DFT results

Compound & Symmetry & Case & Functional & Remark & Result \\
\hline
P on Ta's site in amorphous TaB2 & - & mean over sites & RPBE on r2SCAN geometries & not checked against measurements; a learned potential made the glass; some hops differ from the host atom's; sites were chosen for an easy hop of the host's atom & binding energy to a neighbouring Ta vacancy (positive if they attract) 0.31 eV \\
wurtzite aluminum nitride & - & V$_\text{N}$–Ga$_\text{Al}$ pair, charge +2, spin 1/2, about Cs symmetry, nucleus: Al with 4 N at 1.88 to 1.89 Å, 3.13 Å from the atom with the most spin & HSE & the isotropic part lacks core polarization & isotropic ²⁷Al hyperfine coupling a 10.8 MHz; axial ²⁷Al hyperfine coupling b (A∥ = a + 2b) 0.40 MHz \\
c-silicon & - & O$_\text{i}$–S$_\text{Si}$ pair, N↑ − N↓ equivalent to 1 μB at q = +1 and 0 μB at q = 0, higher-lying local minimum at q = 0 & DD-r2SCAN & such values missed their lab check & vertical photoionization energy (electron release from charge 0) 0.48 eV; vertical emission energy if radiative (hole capture at charge 0) 0.66 eV \\
a-InGaZnO (In:Ga:Zn = 4:1:1) & - & O atom (bonded to 1 In, 1 Ga and 1 Zn at 1.85 to 2.17 Å), melt-quench model no. 6, without defects & r2SCAN with semicore states & such values missed their lab check; a learned potential made the glass & quadrupole coupling C_Q of ¹⁷O 2.61 MHz \\
bare Mo(110) surface & - & band of the C-H stretch of CH2 bonded to two Mo and O (the lower in wavenumber of 2 such; one mode per cell) at the reacting site after the step OMe* → H2C=O* + H* (earlier: OMe is adsorbed alone), simulation cell of 1.1 nm² & rev-vdW-DF2 & not checked against measurements; the product may have lower forms & infrared intensity (per cell, field normal to the surface) 0.1 km/mol \\
amorphous In-Ga-Zn oxide (In:Ga:Zn = 3:2:1) & - & O atom (bonded to 2 In and 2 Ga; to 2 In and 1 Ga without the defect; 3.30 Å from the defect) at interstitial H (charge +1; as a hydroxyl; nearest metals Zn at 2.3 Å, Ga at 2.4 Å, In at 2.6 Å, Ga at 3.0 Å and In at 3.0 Å) & LAK on r2SCAN geometries & such values missed their lab check; a learned potential made the glass & quadrupole coupling C_Q of ¹⁷O -1.93 MHz \\
a-InGaZnO (In:Ga:Zn = 3:1:1) & - & O atom (bonded to 4 In; to 3 In without the defect; 3.95 Å from the defect) at interstitial H (charge -1; as a hydroxyl; nearest metals In at 2.4 Å, In at 2.7 Å, In at 2.7 Å, In at 3.0 Å and Ga at 3.2 Å) & HSE06 on r2SCAN geometries & such values missed their lab check; a learned potential made the glass; the structure isn't a minimum in HSE06; it may ionize in a larger cell; metals trap two of the electrons, and in HSE06 such forms are almost never as stable as charge +1; the sign means little, as η is near 1 & quadrupole coupling C_Q of ¹⁷O 3.27 MHz \\
molybdenum mononitride & Pnma, orthorhombic & Rh$_\text{N}$, chemical-potential range limited by precipitation of the pure elements or by vacancies forming spontaneously, without other compounds as competing phases & optB86b-vdW on r2SCAN geometries & not checked against measurements; the perfect host can distort, which makes this less sure & solution energy (Mo-rich, Rh from bulk Rh) 4.66 eV; solution energy (N-rich, Rh from bulk Rh) 5.74 eV \\
amorphous La2Si2O7 & - & reaction Si-O + HF → Si-F + H-O of one molecule with one Si-O bond, at one 1.66 Å bond picked as typical, with the attacked Si bonded to 4 O, and the leaving O to 2 Si at an angle of 118° to the bond & r2SCAN on r2SCAN+rVV10 geometries & not checked against measurements; a learned potential made the glass; other bonds change too; the search is unsure in glasses with a metal & energy of the molecule beside the bond before it reacts (relative to the free gas and the empty glass) 0.20 eV \\
non-crystalline LaAlO$_{3}$ & - & reaction La-O + CH3OH → La-OCH3 + H-O of one molecule with one La-O bond, one typical site: 2.33 Å bond, attacked La with 7 O neighbors, leaving O with 1 Al and 2 La neighbors, angles to the bond 98° and 131° & rev-vdW-DF2 on r2SCAN+rVV10 geometries & the same calculation in r2SCAN+rVV10 missed its lab check on reaction energies; a learned potential made the glass; other bonds change too; the search is unsure in glasses with a metal; the attacked bond doesn't fully break; includes a lasting rearrangement of the glass & reaction energy (from the free gas and the empty glass, negative if favourable) 1.19 eV \\
Ru2Al3 & I4/mmm & W migration by the vacancy mechanism, on Al's site, paired with a vacancy of Al & optB86b-vdW on r2SCAN geometries & not checked against measurements; activation energies built on it missed their lab check & migration barrier (within the (001) plane) 1.51 eV; upper bound on the migration barrier (in all three dimensions) 3.71 eV; top of the highest hop in which the guest moves (above the lowest guest-vacancy pair) 1.51 eV \\
first transition state in the aqueous cleavage of the Si-O bond of SiH2(SiH3)-OH (a cluster model of silicon) by water & - & 3 further explicit waters, in pure water, associative path; at this point: Si-O forms and 2 H transfers & ωB97M-V/SMD//B3LYP-D4 & - & Si-O Wiberg bond order (bond to the leaving group) 0.62; intrinsic atomic orbital charge on the central Si 0.94 e; intrinsic atomic orbital charge on the leaving O -0.88 e; Si-O Wiberg bond order (forming bond) 0.44 \\
monoclinic gallium oxide & - & V$_\text{O}$–Ca$_\text{Ga}$ pair, charge +3, spin 1, on the Ga site with 4 O at a mean 1.84 Å and the O site with 3 Ga at a mean 1.91 Å, about C1 symmetry, nucleus: Ga with 4 O at 1.82 to 1.86 Å, 3.38 Å from the atom with the most spin & PBEsol on HSE06 geometries & - & net spin on the atom (in its Voronoi cell) -0.001 electrons \\
reaction RuCp2(g) + 15/2 O3(g) → Ru(s) + 10 CO2(g) + 5/2 H2(g) + 5/2 H2O(g) & - & - & ωB97M-V with measured sublimation enthalpies & this method missed its lab check & reaction enthalpy at 298 K -62.70 eV \\
ZrCl$_{4}$ adsorbed on the clean ZrN(100) surface & - & non-dissociative adsorption, θ = 0.73 nm⁻² & r2SCAN+rVV10 & - & net Bader charge on the adsorbate -1.11 e; work function change on adsorption 0.97 eV \\
molybdenum disulfide & - & Mo recoil, 2H phase, CN = 6 (S), 150-atom supercell, T = 0 K, r2SCAN+rVV10 lattice parameters, v₀ ∥ [-1 0.73 0.27 -0.02], 55° from a bond axis, miss distance 0.8 Å to the Mo atom 3.1 Å ahead & r2SCAN molecular dynamics & not checked against measurements & threshold displacement energy (for any lasting damage) 41.0 eV; threshold displacement energy (for a Frenkel pair, not necessarily of the struck atom) 41.0 eV \\
alpha-quartz silica & P3$_{2}$21, trigonal & S$_\text{O}$–N$_\text{O}$ pair, lowest-energy configuration for each charge state & HSE & not checked against measurements & change in formation energy at a hydrostatic volume change of -1.5% (charge -1, Fermi level at the valence band top) 75 meV; change in formation energy at a hydrostatic volume change of +1.5% (charge -1, Fermi level at the valence band top) -74 meV; change in formation energy at -2% biaxial strain in the (001) plane (charge -1, Fermi level at the valence band top) 214 meV; change in formation energy at +2% biaxial strain in the (001) plane (charge -1, Fermi level at the valence band top) -212 meV; change in formation energy at -1% strain under uniaxial stress along [100] in the most favourable orientation (charge -1, Fermi level at the valence band top) 33 meV; change in formation energy at +1% strain under uniaxial stress along [100] in the most favourable orientation (charge -1, Fermi level at the valence band top) -82 meV \\
amorphous indium gallium oxide with an atomic In:Ga ratio of 1:2 & - & Ga atom (bonded to 5 O at 1.82 to 2.31 Å), melt-quench model no. 3, without defects & LAK on r2SCAN geometries & such values missed their lab check; a learned potential made the glass & quadrupole coupling C_Q of ⁷¹Ga -29.1 MHz \\
polar orthorhombic (Pca21) Hf0.5Zr0.5O2 with Lu on 6.25% of the cation sites and compensating vacancies on 1.56% of the O sites & - & clamped to the polar phase's (111) plane at -2% biaxial strain, in its own lowest orientation, one quasi-random Hf15Zr15Lu2O63 cell & GGA-PBEsol & not checked against measurements & computed band gap (counting any defect levels) 3.4 eV \\
In_i near the a-Al$_{2}$O$_{3}$/a-InGa$_{3}$Zn$_{2}$O$_{8}$ interface & - & 5.7 Å into the amorphous InGa3Zn2O8 from interface 2, bonded to 6 O at charge +3, bonded to 1 In + 3 O at charge +1 & HSE & one site in one model; not converged with the cell's size; this method missed its lab check & effective correlation energy U (charge +2) -1.14 eV \\
bare monoclinic HfO2(-111) & - & C atom (in C9H21O3Ti; bonded to 3 H and C; one of 6 alike) of the adsorbed product of the step Ti(OiPr)4 → Ti(OiPr)3* + OiPr*, coverage 0.76 per nm² & r2SCAN on r2SCAN+rVV10 geometries & the product may have lower forms & Bader charge of C (ground state) 0.07 e; Bader charge of C (with the core hole, counting its charge) -1.09 e; adsorbate's gain of Bader electrons with the core hole (which overstates the charge transfer) 0.12; range of the initial-state C 1s shifts over the like atoms (highest less lowest) 0.36 eV \\
OH adsorbed at Ir(111) with 2.5 nm⁻² of pre-adsorbed Me-amd & - & 1.61 nm² cell, Me-amd: N,N'-dimethylacetamidinate & r2SCAN+rVV10//rev-vdW-DF2 & the same calculation in rev-vdW-DF2 missed its lab check on clean surfaces; the clean surface's cell may differ in width & change in adsorption energy from the clean surface (positive if weaker) 0.02 eV \\
an O vacancy near the interface of HfSiO4 on Si(001) & - & 2.7 Å into the amorphous HfSiO4 from interface 1, the upper (001) face of Si against HfSiO4, total charge +1, reaction: H in the O vacancy → the vacancy + H on a nearby anion & HISS & one path at one site in one model; the products have a lower arrangement; not checked against measurements & reverse barrier 0.14 eV; reaction energy (final less initial state) 1.76 eV \\
gaseous CH3Si(CH3)2SiHF2 & - & - & ωB97X-D3(BJ) & - & dipole moment 2.84 D \\